{"formula": "RuAl", "sg": "Pm-3m", "case": "randomly placed Pt atoms on Ru sites, 11.8 per 100 lattice sites, or 24% of the Ru sites", "xc": "GGA-PBEsol", "typical distance from Pt to the nearest Pt [Å]": 2.98, "typical distance from Pt to the nearest Ru [Å]": 2.95, "typical distance from Pt to the nearest Al [Å]": 2.59, "typical distance from Ru to the nearest Ru [Å]": 2.98, "typical distance from Ru to the nearest Al [Å]": 2.54, "typical distance from Al to the nearest Al [Å]": 2.90}